DFT results

Calculations on the second intermediate in the aqueous cleavage of the Si-Sb bond of Si(OH)3-SbH2 (a cluster model of antimony-doped silicon) by OH⁻ (3 further explicit waters, etchant at 1 mol/L, associative path; at this point: with the bond broken and a new group on the center) with ωB97M-V/SMD//B3LYP-D4 yield an IAO net charge q(Si) of the central atom of 1.94 e and a q_IAO(leaving Sb) of -0.56 e.
With ωB97M-V/SMD//B3LYP-D4, we obtain for the second intermediate in the aqueous cleavage of the Si-Ge bond of SiH(GeH3)(OH)-GeH3 (a cluster model of SiGe) by OH⁻ with N(CH3)4⁺ (3 further explicit waters, etchant at 1 mol/L, its parts already together, associative path; at this point: with the bond broken and a new group on the center) an IAO net charge q(Si) of the central atom of 1.28 e and a q_IAO(leaving Ge) of -0.40 e.